Calculated properties

one Ti atom replacing one Al atom 4.0 Å under the Al-terminated (110) face of Al₃Ti by r²SCAN+rVV10 on rescaled rev-vdW-DF2 geometries (remark: the same calculation in rev-vdW-DF2 missed its lab check on pure metals) -> E_f(Ti_Al) with respect to solid Ti and Al 0.32 eV